When C atoms randomly occupying interstitial sites in hexagonal Ru (#194) (N_defects/N_sites = 12.0/100, static ions, directional average) is calculated with r2SCAN + Kubo-Greenwood on PBEsol geometries (remark: not checked against measurements), the residual (zero-temperature) resistivity is 40.7 micro-ohm cm and the ρ_res/c (c = defect concentration) is 3.4 μΩ cm per % of sites.
We ran r2SCAN + Kubo-Greenwood on PBEsol geometries on random substitution of tungsten by aluminum in tetragonal W2N (#141) (c = 6.2/100 per lattice site, or 9% relative to W sites only, static ions, directional average) (remark: not checked against measurements) and found that its residual (zero-temperature) resistivity is 96.4 micro-ohm cm and its ρ_res/c (c = defect concentration) is 15 μΩ cm per % of sites.
When random substitution of silicon by boron in tetragonal MoSi2 (#139) (c = 12.2/100 per lattice site, or 18% relative to Si sites only, static ions, directional average) is calculated with LDA + Kubo-Greenwood on PBEsol geometries (remark: not checked against measurements; the host has few or slow carriers, so it may be off severalfold), the residual (zero-temperature) resistivity is 69.9 micro-ohm cm and the ρ_res/c (c = defect concentration) is 5.7 μΩ cm per % of sites.
We ran PBEsol + Kubo-Greenwood on randomly located molybdenum vacancy defects (V_Mo) in tetragonal Mo5Si3 (#140) (c = 6.2/100 per lattice site, or 10% relative to Mo sites only, static ions, directional average) (remark: not checked against measurements) and found that its residual (zero-temperature) resistivity is 143 micro-ohm cm and its ρ_res/c (c = defect concentration) is 23 μΩ cm per % of sites.
We ran PBEsol + Kubo-Greenwood on randomly located silicon vacancy defects (V_Si) in tetragonal WSi2 (#139) (c = 3.2/100 per lattice site, or 5% relative to Si sites only, static ions, directional average) (remark: not checked against measurements; the host has few or slow carriers, so it may be off severalfold) and found that its residual (zero-temperature) resistivity is 99.0 micro-ohm cm and its ρ_res/c (c = defect concentration) is 31 μΩ cm per % of sites.
When randomly located iridium vacancy defects (V_Ir) in orthorhombic IrSi (#62) (c = 3.0/100 per lattice site, or 6% relative to Ir sites only, static ions, directional average) is calculated with r2SCAN + Kubo-Greenwood on PBEsol geometries (remark: not checked against measurements; part may come from the host's own distortion), the residual (zero-temperature) resistivity is 132 micro-ohm cm and the ρ_res/c (c = defect concentration) is 44 μΩ cm per % of sites.
We ran LDA + Kubo-Greenwood on PBEsol geometries on random substitution of aluminum by titanium in tetragonal AlTi (#123) (c = 11.8/100 per lattice site, or 24% relative to Al sites only, static ions, directional average) (remark: not checked against measurements) and found that its residual (zero-temperature) resistivity is 122 micro-ohm cm and its ρ_res/c (c = defect concentration) is 10 μΩ cm per % of sites.
When amorphous Ru45Ta30C25 (melt-quenched, atoms at rest) is calculated with r2SCAN + Kubo-Greenwood on PBEsol geometries (remark: this method missed its lab check on glasses; a learned potential made the glass), the ρ(T → 0) is 189 micro-ohm cm.
We ran r2SCAN + Kubo-Greenwood on PBEsol geometries on structurally amorphous Cu80Al20 (quenched from the melt, no thermal motion) (remark: this method missed its lab check on glasses; one sample is partly crystalline; a learned potential made the glass) and found that its ρ(T → 0) is 38.8 micro-ohm cm.
We ran LDA + Kubo-Greenwood on PBEsol geometries on random substitution of nitrogen by hydrogen in cubic TiN (#225) (c = 2.9/100 per lattice site, or 6% relative to N sites only, static ions, directional average) (remark: not checked against measurements) and found that its residual (zero-temperature) resistivity is 39.8 micro-ohm cm and its ρ_res/c (c = defect concentration) is 14 μΩ cm per % of sites.
We ran r2SCAN + Kubo-Greenwood on PBEsol geometries on N atoms randomly occupying interstitial sites in cubic W (#229) (N_defects/N_sites = 12.0/100, static ions, directional average) (remark: not checked against measurements; spin-orbit coupling, which is left out, would probably raise it) and found that its residual (zero-temperature) resistivity is 65.6 micro-ohm cm and its ρ_res/c (c = defect concentration) is 5.5 μΩ cm per % of sites.
When H atoms randomly occupying interstitial sites in cubic AlRh (#221) (N_defects/N_sites = 11.8/100, static ions, directional average) is calculated with r2SCAN + Kubo-Greenwood on PBEsol geometries (remark: not checked against measurements), the residual (zero-temperature) resistivity is 46.4 micro-ohm cm and the ρ_res/c (c = defect concentration) is 3.9 μΩ cm per % of sites.
When N atoms randomly occupying interstitial sites in cubic Al (#225) (N_defects/N_sites = 5.8/100, static ions, directional average) is calculated with PBEsol + Kubo-Greenwood (remark: not checked against measurements), the residual (zero-temperature) resistivity is 19.6 micro-ohm cm and the ρ_res/c (c = defect concentration) is 3.4 μΩ cm per % of sites.
We ran PBEsol + Kubo-Greenwood on random substitution of silicon by phosphorus in orthorhombic NiSi (#62) (c = 3.1/100 per lattice site, or 6% relative to Si sites only, static ions, directional average) (remark: not checked against measurements; the extrapolation to zero broadening is over 20% unsure) and found that its residual (zero-temperature) resistivity is 7.1 micro-ohm cm and its ρ_res/c (c = defect concentration) is 2.3 μΩ cm per % of sites.
We ran r2SCAN + Kubo-Greenwood on PBEsol geometries on random substitution of carbon by oxygen in cubic TaC (#225) (c = 12.0/100 per lattice site, or 24% relative to C sites only, static ions, directional average) (remark: not checked against measurements) and found that its residual (zero-temperature) resistivity is 83.9 micro-ohm cm and its ρ_res/c (c = defect concentration) is 7.0 μΩ cm per % of sites.
When randomly located zirconium vacancy defects (V_Zr) in tetragonal ZrAl3 (#139) (D0_23 structure, 2.9 defects per 100 lattice sites, i.e. 12% of the Zr sublattice, static lattice, orientationally averaged) is calculated with r2SCAN + Kubo-Greenwood on PBEsol geometries (remark: not checked against measurements), the residual (zero-temperature) resistivity is 101 micro-ohm cm and the ρ_res/c (c = defect concentration) is 35 μΩ cm per % of sites.
We ran PBEsol + Kubo-Greenwood on antisite mixing between the sublattices of hexagonal TaSi2 (#180) (LRO parameter 0.76, ordered = 1, random = 0, no phonons, orientation-averaged) (remark: not checked against measurements) and found that its residual (zero-temperature) resistivity is 179 micro-ohm cm.
We ran LDA + Kubo-Greenwood on PBEsol geometries on randomly placed Si atoms on Ta sites in TaN (Fm-3m) (2.9 per 100 lattice sites, or 6% of the Ta sites, atoms at rest, averaged over directions) (remark: not checked against measurements; may be somewhat high, as the method gives the perfect crystal a resistivity too; the perfect host distorts too; part may come from the host's own distortion) and found that its residual (zero-temperature) resistivity is 59.0 micro-ohm cm and its ρ_res/c (c = defect concentration) is 20 μΩ cm per % of sites.
When H atoms randomly occupying interstitial sites in hexagonal Co (#194) (defect-to-lattice-site ratio 12.0:100, initial spin moments aligned parallel, no thermal displacements, directional average, majority and minority spin channels as parallel resistors) is calculated with r2SCAN + Kubo-Greenwood on PBEsol geometries (remark: not checked against measurements; the extrapolation to zero broadening is over 20% unsure; spin mixing could raise it; functionals differ widely on it; this functional tends to overestimate metals' moments), the residual (zero-temperature) resistivity is 14.5 micro-ohm cm and the ρ_res/c (c = defect concentration) is 1.2 μΩ cm per % of sites.
When random substitution of carbon by chlorine in hexagonal WC (#187) (c = 11.8/100 per lattice site, or 24% relative to C sites only, static ions, directional average) is calculated with PBEsol + Kubo-Greenwood (remark: not checked against measurements), the residual (zero-temperature) resistivity is 112 micro-ohm cm and the ρ_res/c (c = defect concentration) is 9.5 μΩ cm per % of sites.
We ran r2SCAN + Kubo-Greenwood on PBEsol geometries on randomly located molybdenum vacancy defects (V_Mo) in rhombohedral MoAl5 (#167) (c = 6.2/100 per lattice site, or 38% relative to Mo sites only, static ions, directional average) (remark: not checked against measurements) and found that its residual (zero-temperature) resistivity is 146 micro-ohm cm and its ρ_res/c (c = defect concentration) is 23 μΩ cm per % of sites.
When antisite mixing between the sublattices of orthorhombic Ni2Si (#62) (LRO parameter 0.51, ordered = 1, random = 0, no phonons, orientation-averaged) is calculated with PBEsol + Kubo-Greenwood (remark: not checked against measurements; the lattice partly rebuilt itself on relaxing; a cell changed shape, which a film might not allow), the residual (zero-temperature) resistivity is 83.2 micro-ohm cm.
When randomly located ruthenium vacancy defects (V_Ru) in tetragonal Al3Ru2 (#139) (c = 12.0/100 per lattice site, or 30% relative to Ru sites only, static ions, directional average) is calculated with r2SCAN + Kubo-Greenwood on PBEsol geometries (remark: not checked against measurements), the residual (zero-temperature) resistivity is 165 micro-ohm cm and the ρ_res/c (c = defect concentration) is 14 μΩ cm per % of sites.
We ran LDA + Kubo-Greenwood on PBEsol geometries on random substitution of iridium by aluminum in cubic Ir (#225) (N_defects/N_sites = 5.8/100, static ions, directional average) (remark: not checked against measurements; spin-orbit coupling, which is left out, would probably raise it) and found that its residual (zero-temperature) resistivity is 23.3 micro-ohm cm and its ρ_res/c (c = defect concentration) is 4.0 μΩ cm per % of sites.
When C atoms randomly occupying interstitial sites in cubic Mo (#229) (N_defects/N_sites = 12.0/100, static ions, directional average) is calculated with r2SCAN + Kubo-Greenwood on PBEsol geometries (remark: not checked against measurements), the residual (zero-temperature) resistivity is 58.6 micro-ohm cm and the ρ_res/c (c = defect concentration) is 4.9 μΩ cm per % of sites.
We ran LDA + Kubo-Greenwood on PBEsol geometries on randomly located hafnium vacancy defects (V_Hf) in orthorhombic HfSi2 (#63) (c = 5.9/100 per lattice site, or 18% relative to Hf sites only, static ions, directional average) (remark: not checked against measurements) and found that its residual (zero-temperature) resistivity is 131 micro-ohm cm and its ρ_res/c (c = defect concentration) is 22 μΩ cm per % of sites.
We ran LDA + Kubo-Greenwood on PBEsol geometries on random substitution of ruthenium by fluorine in cubic AlRu (#221) (c = 2.8/100 per lattice site, or 6% relative to Ru sites only, static ions, directional average) (remark: not checked against measurements; many defects may have changed form on relaxing) and found that its residual (zero-temperature) resistivity is 30.8 micro-ohm cm and its ρ_res/c (c = defect concentration) is 11 μΩ cm per % of sites.
When randomly placed interstitial O atoms in Al3Nb (I4/mmm) (D022 structure, 3.1 per 100 lattice sites, atoms at rest, averaged over directions) is calculated with r2SCAN + Kubo-Greenwood on PBEsol geometries (remark: not checked against measurements; the extrapolation to zero broadening is over 20% unsure; the cells have too few levels near the Fermi level for a sure extrapolation; the host has few or slow carriers, so it may be off severalfold), the residual (zero-temperature) resistivity is 265 micro-ohm cm and the ρ_res/c (c = defect concentration) is 85 μΩ cm per % of sites.
We ran PBEsol + Kubo-Greenwood on randomly located aluminum vacancy defects (V_Al) in cubic ScAl3 (#221) (c = 2.9/100 per lattice site, or 4% relative to Al sites only, static ions, directional average) (remark: not checked against measurements) and found that its residual (zero-temperature) resistivity is 29.6 micro-ohm cm and its ρ_res/c (c = defect concentration) is 10 μΩ cm per % of sites.
When random substitution of hafnium by aluminum in cubic HfN (#225) (c = 2.9/100 per lattice site, or 6% relative to Hf sites only, static ions, directional average) is calculated with r2SCAN + Kubo-Greenwood on PBEsol geometries (remark: not checked against measurements), the residual (zero-temperature) resistivity is 12.0 micro-ohm cm and the ρ_res/c (c = defect concentration) is 4.2 μΩ cm per % of sites.
We ran PBEsol + Kubo-Greenwood on random substitution of rhodium by aluminum in cubic Rh (#225) (N_defects/N_sites = 2.9/100, static ions, directional average) (remark: not checked against measurements) and found that its residual (zero-temperature) resistivity is 9.6 micro-ohm cm and its ρ_res/c (c = defect concentration) is 3.3 μΩ cm per % of sites.
When antisite mixing between the sublattices of orthorhombic TiAl2 (#65) (LRO parameter -0.01, ordered = 1, random = 0, no phonons, orientation-averaged) is calculated with r2SCAN + Kubo-Greenwood on PBEsol geometries (remark: not checked against measurements; run without spin, though such a defect may be magnetic), the residual (zero-temperature) resistivity is 150 micro-ohm cm.